Simulation summary

Within r²SCAN, Sn2Er2O7 (Fd-3m) is found to have a shear modulus of 106 GPa and a Young's modulus of 269 GPa.

Within r²SCAN, SnSrTe2 (P4/mmm) is found to have a formation energy of -1.1 eV/atom.

Within HSE, YScO3 (Ibca) is found to have a calculated least direct gap of 5.64 eV.

MgCuLiSiO4 (Pc) was studied in derived from HSE06, and from the study of self-trapping (r2SCAN, with the carrier's self-interaction removed), with any spin-orbit correction, where its calculated band gap, with any spin-orbit shift, less the depth of the self-trapped hole's level equals 1.25 eV.

Within r²SCAN, Cd2Rh5SiB2 (Pmmm) is found to have a density of 9.95 g/cm³, an energy above competing phases of 40 meV/atom, a cohesive energy of 5.09 eV/atom and a states at Fermi level of 0.34 per eV per atom.

ScBi2LuO8 (C2/c) was studied in r²SCAN, where its formation energy equals -2.2 eV/atom.

Within r²SCAN, WNb4Si3 (I4/mcm) is found to have a density of 8.46 g/cm³, an energy above competing phases of -7 meV/atom, a cohesive energy of 6.60 eV/atom and a states at Fermi level of 0.53 per eV per atom.

Within HSE, Ge3B7As3N7 (P-3) is found to have a calculated band gap of 1.8 eV.

Within r2SCAN+rVV10, a (121) slab of post-aragonite SrCO3 (Pmmn) (remark: a learned potential puts a cut that couldn't be used 0.23 J/m² lower) is found to have a semilocal electron affinity of 0.76 eV and a semilocal ionisation energy of 6.05 eV.

Ga2TlKS4 (C2/c) was studied in r2SCAN+rVV10, where its net magnetic moment equals 0.0 μB/atom.

Cu6Mg6Ca2Sr4Ba3P12 (P-3) was studied in HSE, where its calculated band gap equals 1.0 eV.

Within r2SCAN+rVV10, Cs2AuH2 (Cmce) is found to have a shear modulus of 2 GPa and a Young's modulus of 6 GPa.

Within r²SCAN, AlHg2Ti4N2 (R3m) is found to have a net magnetic moment of 0.0 μB/atom.

Within r2SCAN+rVV10, Sc7PbB12Bi (P3m1) (remark: the magnetic order is undecided) is found to have a largest atomic moment of 0.13 μB, a magnetisation of 0.02 T and a size of the spin polarisation at Fermi level of 1 %.

Lu3Zr4Pd4 (I4/mmm) was studied in r²SCAN, where its bulk modulus equals 105 GPa.

Within r²SCAN, Pt4Co5Mn (C2/m) is found to have a largest atomic moment of 3.84 μB, a magnetisation of 1.35 T, a size of the spin polarisation at Fermi level of 55 % and a lead of parallel spins over the best other order of 20 meV per magnetic atom.

Within DD-r2SCANH with spin-orbit coupling, BaVO6As (P2_1/c) is found to have an excess of the least direct gap over the band gap by DD-r2SCANH of 0.03 eV.

AlMn2N3 (Cm) was studied in r2SCAN+rVV10, where its density equals 5.07 g/cm³ and its cohesive energy equals 5.05 eV/atom.

Hg2SO3F4 (P2_1) was studied in HSE06+D3, where its calculated band gap equals 2.6 eV.

Within r²SCAN, the (001) surface of Na22Sb7S31 (P1) (remark: perhaps lowered by a distortion) is found to have a surface energy of 0.2 J/m2.

Within r2SCAN+D4, Hf2N3H2 (R-3m) is found to have a surface energy of the lowest termination of the easiest face of 0.21 J/m² and a work function of the lowest termination of the easiest face of 2.05 eV.

The (10-1) surface of Ag2CdSnSe4 (Pm) was studied in r2SCAN+rVV10, where its surface energy equals 0.4 J/m2.

In the lab, GaV2C (P63/mmc) shows a density of 6.39 g/cm³ (theoretical density from lattice parameters). GaV2C MAX phase was studied in r²SCAN, where its density equals 6.47 g/cm³, its energy above competing phases equals -62 meV/atom, its cohesive energy equals 5.52 eV/atom and its states at Fermi level equals 0.58 per eV per atom.

In experiments on SiC (phase not stated), the mean surface energy is 2.8 J/m² (ceramic). Within r²SCAN, a (100) slab of SiC (Pbam) is found to have a surface energy of 3.4 J/m2.